DFT results

formula	space group	system	theory	calculated minimum vertical band gap [eV]
MgSbTe2Br	C2/m	lattice parameters set to MgSbSe2Br values	r2SCAN0	2.466